## La2CrO6 (C2/c), (001) surface, 16.0 Å film
SevenNet-l3i5 (machine-learned potential) results
E_surf: 0.57 J/m²

## Mg₆S₅Se(010) surface (No. 12), 11.1 Å thick
HSE06 results
E_surf: 0.99 J/m²

## YAuIn (P-62m), (10-10) surface, 19.8 Å film
LDA results
remark: doubtful: it includes the strain energy of another functional's geometry
E_surf: 1.68 J/m²

## lithium aluminum selenide (LiAlSe₂) (No. 33), (010) face, 4.1 Å thick
HSE06 results
E_surf: 0.27 J/m²

## cesium lithium iodide (Cs₂Li₃I₅) (No. 12), (010) face, 4.7 Å thick
PET-OMat-S (machine-learned potential) results
E_surf: 0.08 J/m²

## intermetallic Mg₂Y₃Sc(101) surface (No. 123), 3.5 Å thick
HSE06 results
remark: doubtful: it includes the strain energy of another functional's geometry
E_surf: 1.14 J/m²

## AgGaS2 (Pmn21), (100) surface, 7.8 Å film
r²SCAN results
E_surf: 0.24 J/m²

## B2 ScIr(110) surface, 6.8 Å thick
LDA results
remark: doubtful: it includes the strain energy of another functional's geometry
E_surf: 2.32 J/m²

## strontium aluminum titanium oxide (SrAl₂TiO₆) (No. 15), (001) face, 8.3 Å thick
HSE06 results
remark: doubtful: it includes the strain energy of another functional's geometry
E_surf: 1.12 J/m²

## intermetallic YNiAu(001) surface (No. 14), 13.7 Å thick
r2SCAN+rVV10 results
E_surf: 1.74 J/m²

## HfTi2C2 (R-3m), (11-20) surface, 6.3 Å film
HSE06 results
remark: doubtful: it includes the strain energy of another functional's geometry
E_surf: 2.97 J/m²

## titanium aluminum oxide (Ti₃AlO) (No. 63), (110) face, 8.7 Å thick
MS-B86bl results
remark: doubtful: it includes the strain energy of another functional's geometry
E_surf: 2.10 J/m²

## AuAl8 (I4/mmm), (110) surface, 12.0 Å film
WC results
remark: doubtful: it includes the strain energy of another functional's geometry
E_surf: 0.99 J/m²

## Ti₆C₃O₂(110) surface (No. 12), 8.7 Å thick
AM05 results
remark: doubtful: it includes the strain energy of another functional's geometry
E_surf: 3.00 J/m²

## Hf4TiC2N3 (Immm), (010) surface, 9.0 Å film
r²SCAN results
E_surf: 1.60 J/m²

## Sr2CaAg6 (P6/mmm), (10-10) surface, 14.1 Å film
SCAN+rVV10 results
remark: doubtful: it includes the strain energy of another functional's geometry
E_surf: 0.89 J/m²

## hafnium rhodium sulfide (Hf₃RhS₆) (No. 148), (112̄0) face, 9.1 Å thick
r2SCAN+SOC results
remark: doubtful: it includes the strain energy of another functional's geometry
E_surf: 0.72 J/m²

## potassium plutonium chloride (K₂PuCl₆) (No. 12), (110) face, 17.6 Å thick
PBEsol results
E_surf: 0.03 J/m²

## CaHe₂ZrF₆(110) surface (No. 225), 6.0 Å thick
HSE06 results
E_surf: 0.46 J/m²

## intermetallic Ca₂Rh(100) surface (No. 140), 10.4 Å thick
PBEsol results
E_surf: 0.59 J/m²

## Nb₄AlC₂P(112̄0) surface (No. 187), 6.4 Å thick
SevenNet-0 (machine-learned potential) results
E_surf: 2.20 J/m²

## Pt6Ge3Si (Amm2), (010) surface, 7.0 Å film
HSE06 results
remark: doubtful: it includes the strain energy of another functional's geometry
E_surf: 1.21 J/m²

## indium aluminum telluride (InAlTe₃) (No. 14), (001) face, 11.1 Å thick
r²SCAN results
E_surf: 0.33 J/m²

## silver gallium telluride (AgGaTe₂) (No. 14), (010) face, 8.2 Å thick
PBEsol results
E_surf: 0.25 J/m²

## strontium platinum tin arsenide (SrPt₂SnAs) (No. 11), (010) face, 4.5 Å thick
PET-OMAD-S (machine-learned potential) results
E_surf: 0.69 J/m²

## In2Te (Cmcm), (100) surface, 8.7 Å film
HSE06 results
remark: doubtful: it includes the strain energy of another functional's geometry
E_surf: 0.27 J/m²

## Ga3AlBAs5 (Imm2), (100) surface, 7.7 Å film
PBEsol+D3(BJ) results
remark: doubtful: it includes the strain energy of another functional's geometry
E_surf: 1.02 J/m²

## chromium iron silicide (CrFeSi) (No. 216), (110) face, 9.4 Å thick
PBEsol results
E_surf: 3.04 J/m²

## intermetallic Y₅Zn(101) surface (No. 123), 10.2 Å thick
PET-OMAD-S (machine-learned potential) results
E_surf: 1.08 J/m²

## Cd₂HgSe₂Te(010) surface (No. 8), 4.4 Å thick
HSE06 results
E_surf: 0.17 J/m²

## strontium nitride (SrN) (No. 12), (001) face, 13.3 Å thick
r2SCAN+D3(BJ) results
E_surf: 0.70 J/m²

## Sr2MnO3F (P4/nmm), (100) surface, 3.8 Å film
HSE12s results
remark: not the ground state; doubtful: it includes the strain energy of another functional's geometry
E_surf: 0.79 J/m²